Computed values

At the r2SCAN+D3(BJ) level, ScBr2I (space group No. 12) ((001) plane strained biaxially by -2.4%) shows a calculated electronic band gap of 2.65 eV.
According to HSE06, La3TaS7 (space group No. 63) has a calculated electronic band gap of 2.05 eV.
According to PBEsol, RhCo3Al4 (space group P4/mmm) has a calculated electronic band gap of 0.00 eV.
According to rVV10, Mg2Cu (space group No. 225) (same cell size and shape as Mg2Ni) has a calculated electronic band gap of 0.00 eV. As measured, unstrained Mg2Cu (Fddd) has a band gap of 0 eV (metallic, no gap).
According to TASK, HfMo2Si3C6 (space group No. 156) has a calculated electronic band gap of 0.00 eV.
At the HSE06 level, Hf4Ga2GeC (space group No. 164) shows a calculated electronic band gap of 0.00 eV.
According to LDA, Ta3Nb3Pt2 (space group Pmm2) has a calculated electronic band gap of 0.00 eV.
According to HSE06, HfVS3Te (space group No. 156) ((0001) plane strained biaxially by -3%) has a calculated electronic band gap of 0.00 eV.
According to HSE06+D3(BJ), C46H26Br6N8O12 (space group No. 2) (at p = 3 GPa) has a calculated electronic band gap of 2.19 eV.
According to HSE06+D3(BJ), NdHI2 (space group No. 160) (remark: not the ground state) has a calculated electronic band gap of 0.00 eV.
According to PBEsol, La2S2HF (space group No. 187) has a calculated electronic band gap of 1.79 eV.
According to HSE06+D3, SbAlCl6 (space group No. 12) has a calculated electronic band gap of 4.56 eV.